{"compound": "tellurium disulfide (TeS2)", "space_group": "P-3m1", "method": "DFT-LDA", "remark": "doubtful: it includes the strain energy of another functional's geometry", "relative energy vs. the C2 polymorph [meV/atom]": -62.49}
{"compound": "TeSe2", "space_group": "R-3m", "method": "PET-MAD-S 1.6 (machine-learned potential)", "remark": "doubtful: it includes the strain energy of another functional's geometry", "relative energy vs. the C2 polymorph [meV/atom]": -32.22}